Computed values

hexagonal Li2Zn (space group P6/mmm, #191) was studied in PET-OMat-S (machine-learned potential), where its lowest optical phonon at the zone centre (negative if imaginary) equals 29.83 cm⁻¹. tetragonal CuAl (space group P4/mmm, #123) (lattice fixed to that of TiAl) was studied in EAM (force field), where its lowest optical phonon at the zone centre (negative if imaginary) equals 81.44 cm⁻¹. Within PET-MAD-S 1.6+D3(BJ) (machine-learned potential), monoclinic Hg3ZnS3Se (space group Pm, #6) is found to have a lowest optical phonon at the zone centre (negative if imaginary) of 20.48 cm⁻¹. Within rigid-ion Morse (force field), monoclinic TiSiO4 (space group P2, #3) (uniaxial [001] strain of +3%, laterally clamped) is found to have a lowest optical phonon at the zone centre (negative if imaginary) of 32.94 cm⁻¹. Within PBEsol, TaW (space group Cmmm) (+3% uniaxial strain along [100]) is found to have a lowest optical phonon at the zone centre (negative if imaginary) of 141.2 cm⁻¹. tetragonal RuIr (space group P4/mmm, #123) (shear strain of +0.75% between the [001] and [110] directions) was studied in MACE-MPA-0 (machine-learned potential), where its lowest optical phonon at the zone centre (negative if imaginary) equals 131.3 cm⁻¹. Within REBO (force field), a sheet of MoS2 (+3% uniaxial strain along a shortest lattice vector) is found to have a lowest optical phonon at the zone centre (negative if imaginary) of 280.3 cm⁻¹. MgFe6Ga6 (space group P6/mmm) was studied in MACE-MPA-0 (machine-learned potential), where its lowest optical phonon at the zone centre (negative if imaginary) equals 74.36 cm⁻¹. Within PET-OMat-S (machine-learned potential), tetragonal GeSc2Te4 (space group I-4m2, #119) is found to have a lowest optical phonon at the zone centre (negative if imaginary) of -50.17 cm⁻¹. Within PET-MAD-S 1.6 (machine-learned potential), trigonal Y2InN3 (space group P-3m1, #164) is found to have a lowest optical phonon at the zone centre (negative if imaginary) of 67.24 cm⁻¹. Within r²SCAN+rVV10, monoclinic ZrPdS4 (space group P2/m, #10) (+2.4% (100) biaxial strain, out-of-plane dimension fixed) is found to have a lowest optical phonon at the zone centre (negative if imaginary) of -65.05 cm⁻¹. In experiments on LiBaF3 (Pm-3m), the refractive index is 1.64 (at 193 nm). LiBaF3 (space group Pm-3m) was studied in LDA, where its lowest optical phonon at the zone centre (negative if imaginary) equals 153.4 cm⁻¹, its mean electronic relative permittivity equals 2.727, its long-wavelength refractive index (mean over directions) equals 1.651 and its birefringence (extraordinary less ordinary index) equals 0.000.